Ta2Ni9Cu (P4/mmm) | r2SCAN meta-GGA | shear modulus 100 GPa | Young's modulus 261 GPa
LaGeS3 (P2_1/c), (001) face | r2SCAN meta-GGA | surface energy 0.51 J/m²
Mg2Co5B4 (Fmmm), (021) face | r2SCAN meta-GGA | surface energy 2.32 J/m²
Sc2MoO6 (P4_2/mnm) | an optimally tuned hybrid with spin-orbit coupling | calculated band gap 3.31 eV
In5As3Se3 (Cm) | r2SCAN+rVV10 | bulk modulus 39 GPa
Sn6S5 (C2/m), (10-1) face | r2SCAN+rVV10 | surface energy 0.34 J/m²
Sc4GeSe3 (C2/m) | r2SCAN meta-GGA | shear modulus 54 GPa | Young's modulus 134 GPa
MgSn (P4/mmm), (111) surface | r2SCAN meta-GGA | surface energy 0.50 J/m²
Sr4Ta2O9 (P-3c1), temperature: 300, mass of: Sr, mass: 40.1 | Boltzmann equation in r2SCAN, with Sr's mass set to 40.1 | mean lattice thermal conductivity at 300 K by the Boltzmann equation in r2SCAN, with one element's mass changed 2.31 W/(m K) | lattice thermal conductivity in its best direction at 300 K by the Boltzmann equation in r2SCAN, with one element's mass changed 2.57 W/(m K) | lattice thermal conductivity in its worst direction at 300 K by the Boltzmann equation in r2SCAN, with one element's mass changed 2.18 W/(m K) | ratio of the best direction's lattice thermal conductivity to the worst's at 300 K by the Boltzmann equation in r2SCAN, with one element's mass changed 1.18 | mean lattice thermal conductivity with one isotope of each element at 300 K by the Boltzmann equation in r2SCAN, with one element's mass changed 2.33 W/(m K) | mean width of the phonons, as a share of their frequency, at 300 K by the Boltzmann equation in r2SCAN, with one element's mass changed 3.69 %
V8O (P-1) | r2SCAN+rVV10 | volume 12.4 Å³ per atom
Ca2GeO4 (Pnma), (100) surface | r2SCAN meta-GGA | surface energy 0.98 J/m²
TiGeO4 (Cmmm), temperature: 300 | r2SCAN meta-GGA | lattice thermal conductivity in its best direction at 300 K by the Boltzmann equation in r2SCAN 27.62 W/(m K) | mean lattice thermal conductivity with one isotope of each element at 300 K by the Boltzmann equation in r2SCAN 19.29 W/(m K) | share of the heat-carrying phonons' scattering that is by four-phonon collisions at 300 K by the Boltzmann equation in r2SCAN 6.5 % | free path beyond which half of the heat is carried at 300 K by the Boltzmann equation in r2SCAN 23.2 nm | lattice thermal conductivity along a at 300 K by the Boltzmann equation in r2SCAN 12.81 W/(m K) | lattice thermal conductivity along b at 300 K by the Boltzmann equation in r2SCAN 16.54 W/(m K)
BaAgO2 (P4/mmm) | r2SCAN meta-GGA | density 6.87 g/cm³ | energy above competing phases -17 meV/atom | cohesive energy 4.27 eV/atom | states at Fermi level 0.15 per eV per atom
ZnBeSi2N4 (I-4), temperature: 300, mass of: Zn, mass: 28.0 | Boltzmann equation in r2SCAN, with Zn's mass set to 28 | share of the lattice thermal conductivity that is tunnelling between modes at 300 K by the Boltzmann equation in r2SCAN, with one element's mass changed 0.16 % | share of the heat-carrying phonons' scattering that is by four-phonon collisions at 300 K by the Boltzmann equation in r2SCAN, with one element's mass changed 1.9 % | free path beyond which half of the heat is carried at 300 K by the Boltzmann equation in r2SCAN, with one element's mass changed 192.4 nm | lattice thermal conductivity along a at 300 K by the Boltzmann equation in r2SCAN, with one element's mass changed 72.40 W/(m K) | lattice thermal conductivity along b at 300 K by the Boltzmann equation in r2SCAN, with one element's mass changed 72.40 W/(m K) | lattice thermal conductivity along c at 300 K by the Boltzmann equation in r2SCAN, with one element's mass changed 88.80 W/(m K)
Ca2CuBe2P3 (P6_3/mmc) | r2SCAN+rVV10 | volume 16.9 Å³ per atom
Sc3Be2Si4 (C2/m) | r2SCAN meta-GGA | density 3.17 g/cm³ | energy above competing phases -19 meV/atom | cohesive energy 4.89 eV/atom | states at Fermi level 0.29 per eV per atom